ScNi5 [P6/mmm], (21-30) surface; DFT (r2SCAN); workfunction 4.1 eV